DFT results

Q: What does ωB97X-D3(BJ) give for an intermediate of the gas-phase ligand exchange Mo(CH2CHCH2)Cp(CO)2 + Al(CH3)3 → Mo(CH2CHCH2)(CH3)(CO)2 + Al(CH3)2Cp (spin singlet, original and newly formed bonds coexisting)?
A: The entropy at 298 K and 1 bar relative to the separated reactants is -207.8 J/(mol K), the Mo-Al distance (additional bond between the two reactants) is 2.68 Å, the Mo-Al Mayer bond order (additional bond between the two reactants) is 0.24, the Mo-C distance (additional bond between the two reactants) is 2.56 Å, the Mo-C Mayer bond order (additional bond between the two reactants) is 0.32 and the total Hirshfeld charge on the first reactant's atoms is 0.08 e.

Task: estimate the PBE0-D3(BJ) result for the gas-phase reaction Si(OtBu)4 + H2S → Si(OtBu)3(SH) + tBuOH (remark: not checked against measurements).
Answer: reaction enthalpy at 298 K 54.3 kJ/mol and reaction entropy at 298 K and 1 bar 52 J/(mol K)

Task: estimate the RPBE//r2SCAN+rVV10 result for the etch step (*N)2SiF2 + HCl(g) → (*N)SiClF2 + *NH (HCl breaking the Si-N back bond; once the site has reacted with 1 HF) on amorphous Si3N4 with 4.3 NH2 and 4.3 NH per nm² (at the Si that starts bonded to F at 1.59, F at 1.61, N at 1.73 and N at 1.75 Å, whose 1.73 Å bond breaks, 1.16 nm² cell) (remark: r2SCAN+rVV10 missed its lab check on barriers; its edge-sharing tetrahedra may be unusually reactive; one patch of a glass that a learned potential made; one site of one small amorphous model; the surface is metastable, as it has a lower form).
Answer: activation barrier (from the adsorbed state) 1.32 eV, transition-state energy (relative to the separated reactants) 1.45 eV, reverse barrier 0.02 eV and overall barrier (largest rise from any state to a later one) 1.45 eV

Q: What does r2SCAN+rVV10 give for a free-standing (112) film of 8 cation layers cut from tetragonal (P42/nmc) Hf0.5Zr0.5O2 (indexed on a 3.6 × 3.6 × 5.2 Å cell, Hf and Zr in alternate planes, with 3 NH3 taken up on each face per 37 Å² cell) (remark: not checked against measurements)?
A: The energy of the crystal that it was cut from relative to the bulk monoclinic (P21/c) phase is 94.9 meV per cation.

Task: estimate the r2SCAN meta-GGA result for an O atom (bonded to 2 In and 2 Zn; 3.80 Å from the defect) at interstitial H (charge -1; as H on metal; nearest metals In at 1.8 Å, In at 1.9 Å, Zn at 2.2 Å, Zn at 2.9 Å and Zn at 3.2 Å) in amorphous mixed oxide of indium, gallium and zinc in the atomic proportions 1:1:2 (remark: such values missed their lab check; a learned potential made the glass; usually not the lowest form at this charge; includes a lasting rearrangement of the glass).
Answer: quadrupole coupling C_Q of ¹⁷O 2.64 MHz and field-gradient asymmetry η 0.43

Task: estimate the ωB97M-V//ωB97X-D3(BJ) result for the gas-phase ion-pair formation e⁻ + Si(CH2Ph)F3 → SiF3⁻ + CH2Ph⁺ + e⁻ (remark: not checked against measurements).
Answer: thermochemical threshold energy at 0 K 8.46 eV

Task: estimate the ωB97M-V/SMD//B3LYP-D4 result for the aqueous oxidation of the Si-H bond of Si(SiH3)2F-H (a cluster model of silicon) by H2O2 with HF (3 further explicit waters, etchant at 1 mol/L, its parts already together, one-step oxidation) (remark: this method missed its lab check).
Answer: Gibbs energy barrier at 25 °C (largest rise from the reactants or any minimum reached first) 103.2 kJ/mol and log10 of the Eyring rate per bond in s⁻¹ (25 °C, 1 mol/L of preassociated etchant) -5.3

Task: estimate the HSE06 on r2SCAN geometries result for Al-doped Si (Fd-3m, 9.2×10²⁰ cm⁻³, 1.85 at.% substitutional Al) (neutral dopants in a periodic supercell, undoped r2SCAN lattice parameters, without SOC) (remark: not checked against measurements).
Answer: dopant scattering potential for holes (rms matrix element times cell volume, between states 0.67 Å⁻¹ apart and 0.38 eV from the band edge) 48 eV Å³

Task: estimate the DFT-LDA result for Y/V co-substituted Pca2₁ ZrO2 (Y on 3.12% of cation sites, V on 3.12% of cation sites) (stress-free, Zr30YVO64 SQS supercell, one configuration) (remark: not checked against measurements).
Answer: Hill bulk modulus 204 GPa and Hill shear modulus 101 GPa

Task: estimate the HSE06 hybrid DFT result for a cobalt interstitial in α-GaN (charge +1, spin 1, about C3v symmetry, nucleus: Ga with 4 N at 1.94 to 1.95 Å, 4.06 Å from the atom with the most spin, mean of 3 alike) (remark: the isotropic part lacks core polarization).
Answer: isotropic ⁶⁹Ga hyperfine coupling a 43.0 MHz and axial ⁶⁹Ga hyperfine coupling b (A∥ = a + 2b) 2.36 MHz

Q: What does transition-state theory on rev-vdW-DF2//r2SCAN+rVV10 give for the reaction RuO4 → RuO3* + O* at a full inhibitor layer of isopropanol (bound by iPrOH → C3H7O* + ½ H2; 5.0 per nm²) on clean (100) surface of TiN (lateral cell area 1.78 nm², under 10 Pa of gas) (remark: not checked against measurements; from a constrained structure, not a true saddle; its electronic state is in doubt; other bonds change too; with estimated vibrations)?
A: The Arrhenius activation energy of the reaction from the adsorbed state (250 °C) is 0.80 eV, the log10 of the rate constant of the reaction from the adsorbed state in s⁻¹ (250 °C) is 5.4, the log10 of the reverse rate constant in s⁻¹ (250 °C) is 11.4 and the log10 of the forward rate per site in s⁻¹, ignoring the reverse reaction (250 °C) is 4.2.

Q: What does HSE06 ΔSCF on r2SCAN geometries give for the vacancy-silicon pair (V(C)–Si(C)) in 4H-SiC (P63mc) (4H polytype, charge 0, on the C site with 4 Si at 1.89 Å and the C site with 4 Si at 1.88 to 1.90 Å, atom: Si with 4 Si at 2.16 to 2.23 Å, part of the defect) (remark: such values missed their lab check; the frozen core may make Si's shifts 10 to 20% too large)?
A: The core-level Si 2p binding-energy shift (relative to the mean over Si's sites in the perfect crystal) is -2.68 eV.

Q: What does r2SCAN meta-GGA give for a vacant O site in a metal–insulator–metal structure of orthorhombic Hf0.5Zr0.5O2 and (111)-oriented TiN electrodes with 5.6 extra O atoms per square nanometer (host: orthorhombic Hf0.5Zr0.5O2, site coordination: 2 Hf + 1 Zr, distance from electrode surface plane: 6.2 Å at interface 2, density: 6.3×10¹³ cm⁻²) (remark: one site in one model)?
A: The number of Bader electrons that the electrode gains from the defect is 0.01 and the shortest distance across the vacancy, Zr-Hf is 3.47 Å.

Q: What does r2SCAN meta-GGA give for Re at the Σ3 (111)[1-10] symmetric tilt grain boundary in bcc Mo (substituting for Mo 1.9 Å from the boundary plane, one solute atom per 0.69 nm²) (remark: this method missed its lab check)?
A: The segregation energy from a substitutional site in bulk Mo (negative if bound) is -0.07 eV.

Q: What does RPBE-D3//r2SCAN+rVV10 give for pyrrole adsorbed on hydroxylated anatase TiO2(001), with 4.7 terminal OH per nm² (coverage 0.78 per nm², intact) (remark: not checked against measurements; the real surface's reconstruction is left out)?
A: The adsorption energy (negative if bound) is -0.60 eV.

Task: estimate the r2SCAN+rVV10 result for one Ni atom on free-standing monolayer 1H-WS2 with a vacancy of one W and all its six S neighbours (where it lands).
Answer: Bader charge of Ni -0.05 e, Hirshfeld moment of Ni 1.21 μB, net spin moment 4 μB and shortest Ni-W distance 2.63 Å

Task: estimate the rev-vdW-DF2 result for the CH3 adlayer on the Si-terminated ZrSi2(021) surface (c < a < b) (slab cell with a surface area of 0.92 nm²) (remark: the surface itself rearranges; at best metastable in rev-vdW-DF2; may be far too high, as forms that rebuild the surface were set aside).
Answer: work function (12.0 per nm²) 3.42 eV and mean Bader charge per adsorbate (12.0 per nm²) -0.70 e

Task: estimate the HISS result for a Ge dangling bond (backed by two Ge and one O) near the interface of Al2O3 on Ge(001) (0.3 Å into the Ge from interface 2, the lower (001) face of Ge against Al2O3, total charge 0, reaction: Ge• + HF → Ge-F + H) (remark: one path at one site in one model; the released atom ends up bonded, not free; the start is hardly a minimum; not checked against measurements).
Answer: forward barrier 0.02 eV and reaction energy (final less initial state) -0.20 eV

Task: estimate the transition-state theory on r2SCAN+rVV10 result for the reaction O-H* + AlMe3 → O-AlMe2* + CH4 (AlMe3 = trimethylaluminium) on amorphous HfO2 with 6.7 OH/nm² (lateral cell area 1.19 nm², under 10 Pa of gas) (remark: not checked against measurements; one patch of a glass that a learned potential made).
Answer: Arrhenius activation energy of desorption of the gaseous product (250 °C) 0.11 eV, log10 of the prefactor of desorption of the gaseous product in s⁻¹ (250 °C) 12.7 and log10 of the rate constant of desorption of the gaseous product in s⁻¹ (250 °C) 11.7

Task: estimate the scalar-relativistic Hartree-Fock result for a pair of neutral Sc and Sr atoms in vacuum (lowest unrestricted SCF solution located) (remark: unlike r2SCAN's).
Answer: net number of unpaired spins (0.35 Å apart) 3, net number of unpaired spins (1 Å apart) 5, net number of unpaired spins (2 Å apart) 1, net number of unpaired spins (2.2 Å apart) 1 and net number of unpaired spins (2.4 Å apart) 1

Task: estimate the r2SCAN+rVV10 result for the reaction Si-CH3 + HF → Si-F + CH4 of one molecule with one Si-CH3 bond in methylated silica glass (SiCOH) with three Si atoms for every two methyl groups (simulation cell Si27C18O45H54) (initial state with the molecule beside one typical 1.83 Å bond, which joins the target Si (neighbors: 3 O, 1 C) to the leaving C (neighbors: 3 H, 1 Si, angles to this bond 108°, 111° and 113°)) (remark: the glass is a bond-switching model).
Answer: distance from the attacked Si to the leaving C 1.83 Å, distance from the attacked Si to the molecule's F 4.08 Å, distance from the molecule's F to the transferred H 0.95 Å and distance from the leaving C to the transferred H 5.17 Å

Q: What does r2SCAN+rVV10//rev-vdW-DF2 give for the surface step RhCl(PF3)2* + AlH3* → Rh(PF3)2* + AlH3Cl* on the Al/Rh-terminated (110) face of RhAl (remark: this method puts whole depositions too far uphill)?
A: The reaction energy (each species adsorbed separately) is -1.06 eV.

Task: estimate the PBEsol + Boltzmann transport with a constant mean free path result for HfIr3 (Pm-3m) (r²SCAN geometry) (remark: not checked against measurements).
Answer: transverse orbital magnetoresistance Δρ/ρ (averaged over three axes, with field times mean free path at 100 T nm) 0.94 %, transverse orbital magnetoresistance Δρ/ρ (averaged over three axes, with field times mean free path at 1000 T nm) 31 %, longitudinal orbital magnetoresistance Δρ/ρ (averaged over three axes, with field times mean free path at 100 T nm) 0.43 % and longitudinal orbital magnetoresistance Δρ/ρ (averaged over three axes, with field times mean free path at 1000 T nm) 7.2 %

Task: estimate the harmonic transition-state theory on rev-vdW-DF2 result for the reaction cyclo[C(CH2CH3)(O)CHCHCHCHCH]* + O* → cyclo[C(CH2CH3)(O)CHCCHCHCH]* + OH* on Ru(0001) (remark: this method missed its lab check on barriers).
Answer: log10 of the forward rate constant in s⁻¹ (200 °C, per site at unit coverages) -3.6, log10 of the forward rate constant in s⁻¹ (300 °C, per site at unit coverages) -0.7, log10 of the forward rate constant in s⁻¹ (400 °C, per site at unit coverages) 1.4 and log10 of the backward rate constant in s⁻¹ (300 °C, per site at unit coverages) 7.3